a-InGaZnO (In:Ga:Zn = 3:2:1), In atom (bonded to 7 O; 3.96 Å from the defect) at interstitial H (charge +1; as a hydroxyl; nearest metals In at 2.3 Å, In at 2.5 Å, In at 2.6 Å, Zn at 2.7 Å and In at 2.8 Å) | r2SCAN meta-GGA (remark: such values missed their lab check, which had only other elements; a learned potential made the glass) | ¹¹⁵In quadrupolar coupling constant C_Q: 160 MHz | electric field gradient asymmetry parameter: 0.13
In-Ga-O in the amorphous phase (In:Ga at. ratio 1:2), In atom (bonded to 5 O and 1 H; to 6 O without the defect; 2.32 Å from the defect) at an O vacancy holding one H (charge +1; as H on metal; the missing O was bonded to 2 In and 1 Ga; nearest metals Ga at 1.7 Å, In at 2.1 Å, In at 2.3 Å, Ga at 3.4 Å and Ga at 3.5 Å) | LAK on r2SCAN geometries (remark: such values missed their lab check, which had only other elements; a learned potential made the glass) | ¹¹⁵In quadrupolar coupling constant C_Q: 322 MHz
amorphous In-Zn oxide (In:Zn = 2:1), In atom (bonded to 5 O; 2.48 Å from the defect) at an O vacancy (charge +2; the missing O was bonded to 4 In; nearest metals In at 2.4 Å, In at 2.5 Å, In at 2.5 Å, In at 2.7 Å and Zn at 3.5 Å) | HSE06 on r2SCAN geometries (remark: such values missed their lab check, which had only other elements; a learned potential made the glass; the sign means little, as η is near 1) | ¹¹⁵In quadrupolar coupling constant C_Q: -247 MHz
glassy In2O3, In atom (bonded to 4 O at 1.99 to 2.15 Å), pristine structure from quench run 7 | r2SCAN with semicore states (remark: such values missed their lab check, which had only other elements; a learned potential made the glass) | ¹¹⁵In quadrupolar coupling constant C_Q: 323 MHz
In-Zn-O in the amorphous phase (In:Zn at. ratio 5:1), In atom (bonded to 6 O at 2.08 to 2.53 Å), pristine structure from quench run 6 | LAK on r2SCAN geometries (remark: such values missed their lab check, which had only other elements; a learned potential made the glass) | ¹¹⁵In quadrupolar coupling constant C_Q: 330 MHz
amorphous InGaZnO4 (cooled at 3 K/ps), In atom (neighbours O at 2.17, 2.17, 2.20, 2.23 and 2.34 Å; H at 1.93 Å; nearest metal Ga at 3.05 Å; 1.93 Å from the defect) at an O vacancy holding two H (charge +2; as one H on metal and a hydroxyl; the missing O was bonded to 2 In and 2 Zn; nearest metals In at 2.1 Å, In at 2.1 Å, Zn at 2.2 Å, Zn at 2.5 Å and Ga at 3.4 Å) | HSE06 on r2SCAN geometries (remark: such values missed their lab check, which had only other elements; a learned potential made the glass) | ¹¹⁵In quadrupolar coupling constant C_Q: 282 MHz | electric field gradient asymmetry parameter: 0.04
a-InGaZnO (In:Ga:Zn = 5:1:6), In atom (bonded to 5 O at 2.08 to 2.19 Å) (the higher in coupling of 2 such), pristine structure from quench run 6 | LAK on r2SCAN geometries (remark: such values missed their lab check, which had only other elements; a learned potential made the glass) | ¹¹⁵In quadrupolar coupling constant C_Q: 174 MHz
a-InGaZnO (In:Ga:Zn = 2:1:2), In atom (bonded to 5 O; 2.92 Å from the defect) at interstitial H (charge -1; as a hydroxyl; nearest metals Zn at 2.4 Å, Zn at 2.5 Å, In at 2.7 Å, In at 2.9 Å and In at 3.0 Å) | HSE06 on r2SCAN geometries (remark: such values missed their lab check, which had only other elements; a learned potential made the glass; it may ionize in a larger cell; metals trap two of the electrons, and in HSE06 such forms are almost never as stable as charge +1; includes a lasting rearrangement of the glass) | ¹¹⁵In quadrupolar coupling constant C_Q: 298 MHz